DFT results

formula & symmetry & system & theory & remark & result \\
\hline
hexagonal La$_2$O$_3$ & P$\bar{3}$m1 & substitutional Ni impurity at the La site (NiLa), charge -1, spin 1, about C3v symmetry, nucleus: La with 7 O at 2.33 to 2.80 Å, 3.32 Å from the atom with the most spin, mean of 3 alike & PBEsol on HSE06 geometries & - & net spin on the atom (in its Voronoi cell) 0.000 electrons \\
non-crystalline In-Zn oxide of metal composition In:Zn = 2:1 & - & O atom (bonded to 3 In and 1 Zn; 2.27 Å from the defect) at interstitial H (charge +1; as a hydroxyl; nearest metals Zn at 2.4 Å, In at 2.6 Å, Zn at 2.8 Å, In at 2.9 Å and In at 2.9 Å) & LAK on r2SCAN geometries & such values missed their lab check; a learned potential made the glass & quadrupole coupling C_Q of ¹⁷O 1.98 MHz \\
Ni at the Σ5 (210)[001] symmetric tilt grain boundary in fcc Al & - & 1.12 solute atoms per nm² & RPBE & the same calculation in r2SCAN missed its lab check & segregation energy from its most stable site in bulk Al (negative if bound) (most stable site) -0.85 eV \\
fluorinated anatase TiO2(101), with 5.2 terminal F and 5.2 bridging F per nm², after adsorbing 5.2 HF per nm² & - & 1.16 nm² cell & HSE06//r2SCAN+rVV10 & a rebuilt layer, which a real surface needn't reach & highest occupied level of the slab's upper half (relative to vacuum) -10.03 eV; lowest unoccupied level of the slab's upper half (relative to vacuum) -6.00 eV \\
SrTiO$_3$ (amorphous) & - & reaction Ti-O + H2 → Ti-H + H-O of one molecule with one Ti-O bond, at one 1.8 Å bond picked as typical, with the attacked Ti bonded to 4 O, and the leaving O to 1 Ti and 4 Sr at angles of 83°, 86°, 106° and 120° to the bond & r2SCAN+rVV10 & not checked against measurements; a learned potential made the glass; the search is unsure in glasses with a metal & energy of the molecule beside the bond before it reacts (relative to the free gas and the empty glass) -0.15 eV \\
B4 ZnO & - & substitutional P impurity at the O site (PO), net spin 1 μB at charge +4 and 0 μB at charge +3 & DFT-HSE06 & it has rearranged away from the named sites; one charge is never the lowest (negative U); the same atoms are lower as another defect; an unsure charge correction; such values missed their lab check & relaxation energy (charge +4, from the geometry of charge +3) 1.05 eV; relaxation energy (charge +3, from the geometry of charge +4) 1.12 eV \\
a-InGaZnO$_4$ & - & Ga atom (neighbours O at 1.86, 1.90 and 1.90 Å; H at 1.54 Å; nearest metal Ga at 3.16 Å; 1.54 Å from the defect) at an O vacancy with one H 2.3 Å away (charge -1; as H on metal; the missing O was bonded to 1 In and 2 Ga; the metals nearest to the vacant site are Ga at 1.5 Å, Zn at 1.6 Å, Zn at 2.3 Å, Ga at 2.5 Å and Ga at 3.0 Å) & LAK on r2SCAN geometries & such values missed their lab check; a learned potential made the glass; metals trap two of the electrons, and in HSE06 such forms are almost never as stable as charge +1 & quadrupole coupling C_Q of ⁷¹Ga -27.1 MHz; field-gradient asymmetry η 0.35 \\
RuTi & Pm$\bar{3}$m & Mg diffusion via vacancies, on Ti's site, paired with a vacancy of Ti & optB86b-vdW on r2SCAN geometries & not checked against measurements; may not be converged with the cell's size & solute-vacancy binding energy (positive if they attract) -0.35 eV \\
Nb(110) + 13.0 F/nm² (adsorbed on the bare surface) & - & 0.92 nm² cell & r2SCAN+rVV10 & this method missed its lab check on level shifts & work function 5.04 eV; change in work function from the unmodified surface 0.35 eV \\
short-circuited metal-insulator-metal stack (metal: Nb(111), insulator: wurtzite Al$_{0.67}$Sc$_{0.33}$N(0001)) & - & 8 cation planes thick, ordered alloy with zigzag chains of the rarer cation, bcc Nb strained to fit the film, abrupt single-domain model, planes counted from the interface that the polarization points away from & r2SCAN+rVV10 & not checked against measurements; the electrode is strained by up to 5.3% & out-of-plane polar cation-anion offset in cation plane 7 0.50 Å; out-of-plane polar cation-anion offset in cation plane 8 0.52 Å \\
H$_3$O⁺-assisted hydrolysis of In(OH)$_2$(H$_2$O)–AsH$_2$ (a cluster mimicking InAs) at the In–As bond in water & - & 1 further explicit water, etchant at 1 mol/L, hydrolysis & ωB97M-V/SMD//B3LYP-D4 & this method missed its lab check; the metal has fewer neighbors than in many solids, so may react far more easily than its film; the metal may hold too few waters; with so few waters the barrier may be far off; ωB97M-V's barriers on metals are below measured ones & gas-phase electronic part of the Gibbs energy barrier at 25 °C 139.4 kJ/mol; continuum solvation part of the Gibbs energy barrier at 25 °C -33.7 kJ/mol; zero-point part of the Gibbs energy barrier at 25 °C -2.8 kJ/mol; thermal enthalpy part of the Gibbs energy barrier at 25 °C -11.8 kJ/mol; entropic (-TΔS) part of the Gibbs energy barrier at 25 °C 24.8 kJ/mol \\
In-adatom-stabilized clean InN(0001)-(2×2) surface & - & reaction HCl(g) → Cl* + H* (dissociative adsorption; Cl goes to the In adatom and H to the In rest atom) at an adatom and the nearest rest atom (bare In and bare In), 1.30 nm² cell & transition-state theory on rev-vdW-DF2//r2SCAN+rVV10 & r2SCAN+rVV10 missed its lab check on barriers; a barrierless path may exist; the path was followed in a higher electronic state; the surface has already gained unpaired spins & log10 of the rate constant of crossing the barrier in s⁻¹ (from the adsorbed state, 400 °C) 11.1; log10 of the rate constant of crossing the barrier in s⁻¹ (from the adsorbed state, 550 °C) 11.2 \\
baddeleyite (ZrO$_2$) & - & Ge–Si defect pair (GeZr–SiZr), charge -2, C1 symmetry, local vibrational mode: the 3rd highest of 3, mainly a stretch of O-Si & DFT-r2SCAN & the structure may be metastable in r2SCAN & share of the mode's kinetic energy (on an O 1.65 Å from the defect's Si) 0.59; share of the mode's kinetic energy (on the defect's Si) 0.21; share of the mode's kinetic energy (on an O 1.64 Å from the defect's Si) 0.09; share of the mode's kinetic energy (on an O 1.68 Å from the defect's Si) 0.06 \\
O diffusion along the coincidence interface of Rh(111) with N-terminated WC-type TaN(0001) & - & matched at 16:13 surface cells, rotated by 13.9°, TaN strained by 1.5% and 1.5% & DFT-PBEsol & the same calculation in r2SCAN missed its lab check; an idealized interface & migration barrier of the interstitial O (along [-101]) 1.40 eV; migration barrier of the interstitial O (along [1-21]) 1.40 eV \\
3C-SiC & - & substitutional Be impurity at the Si site (BeSi), 3C polytype, charge 0, spin 1, about C2v symmetry, nucleus: Si with 4 C at 1.87 to 1.90 Å, 1.87 Å from the atom with the most spin, mean of 4 alike & DFT-HSE06 & - & net spin on the atom (in its Voronoi cell) 0.004 electrons; net s spin on the atom (in its PAW sphere) -0.003 electrons; net p spin on the atom (in its PAW sphere) -0.004 electrons; net d spin on the atom (in its PAW sphere) 0.008 electrons \\
free-standing 2H-WTe$_2$ monolayer with Ti at the W site & - & - & r2SCAN+rVV10 & not checked against measurements & formation energy when neutral (from hcp Ti and bcc W) -1.31 eV \\
bare (1$\bar{1}$02)-oriented α-Al$_2$O$_3$ substrate & - & ordered monolayer of the amine C4H11N (R-NH2 → RNH2*, R = butyl), 2.74 molecules per nm², 2 per cell & r2SCAN+rVV10 on rev-vdW-DF2 geometries & not checked against measurements & reaction energy per molecule (from the uncoated surface and the gas, negative if favourable) -2.18 eV \\
initially clean GaAs(110) with 3.0 Cl atoms added per nm² & - & recoil ejection of GaCl from the surface, kick along the outward normal to the group GaCl as a whole with ligands that it shared with its neighbours, which has 3 Ga-As and 1 Cl-Ga bonds to the surface and whose Ga lies 1.91 Å below the highest atom, 1.35 nm² cell at 0 K & r2SCAN+rVV10 on r2SCAN geometries & not checked against measurements & frozen-atom removal energy (to take neutral GaCl far away with every atom frozen) 5.24 eV \\
Ru(0001), with a quarter layer of O in hcp hollows (2×2) & - & C atom (bonded to 2 H, N and C; C-N 1.40 Å, C-C 1.52 Å; one of 3 alike) of intact adsorbed Hf(NEt2)4, coverage 0.57 per nm² & RPBE ΔSCF on r2SCAN+rVV10 geometries & not checked against measurements & core-level C 1s binding-energy shift (relative to C bonded to 2 H, N and C in gaseous Hf(NEt2)4, a mean over 8 such atoms, after adding the adsorbate-free surface's work function) -0.44 eV \\
Nb4N3 & I4/mmm & Mo on Nb's site, the lowest of the inequivalent sites, rich limits set by the pure elements or spontaneous vacancies, ignoring other compounds & DFT-r2SCAN & not checked against measurements & solution energy (Nb-rich, Mo from bulk Mo) 1.08 eV; solution energy (N-rich, Mo from bulk Mo) -0.55 eV \\
reaction cyclo[CH2CH2CH2CHCHCH]* → chd* + H* on Al/Ru-terminated RuAl(110) & - & chd: 1,3-cyclohexadiene & RPBE//rev-vdW-DF2 & - & activation barrier from the adsorbed reactant 0.26 eV \\
(101) surface of α-cristobalite SiO$_2$ with 4.9 Q³ silanols per nm² & - & reaction O-SiH3* + AcOH → O-SiH2(OAc)* + H2 (co-reactant's ligand exchange; following O-H* + SiH3(NiPr2) → O-SiH3* + HNiPr2; the grafted Si is bonded to one O of the surface), 1.63 nm² cell & transition-state theory on HSE06-D3(BJ)//r2SCAN+rVV10 with a ωB97M-V cluster correction & r2SCAN+rVV10 missed its lab check on barriers & log10 of the rate constant of crossing the barrier in s⁻¹ (from the adsorbed state, 300 °C) 0.5; log10 of the rate constant of crossing the barrier in s⁻¹ (from the adsorbed state, 400 °C) 2.1 \\
non-crystalline In-Ga oxide of metal composition In:Ga = 3:1 & - & O atom (bonded to 3 In; 2.82 Å from the defect) at an O vacancy holding one H (charge +1; as H on metal; the missing O was bonded to 4 In; nearest metals In at 2.0 Å, In at 2.2 Å, In at 2.4 Å, In at 2.6 Å and In at 3.3 Å) & LAK on r2SCAN geometries & such values missed their lab check; a learned potential made the glass & quadrupole coupling C_Q of ¹⁷O 4.95 MHz \\
wurtzite AlN & P63mc & Li on Al's site next to S on N's site, charge 0, spin 1/2, about Cs symmetry & PBEsol on HSE06 geometries & - & net spin on all the Al atoms 0.02 electrons; net spin on all the Li atoms 0.03 electrons; net spin on all the N atoms 0.91 electrons; net spin on all the S atoms 0.04 electrons \\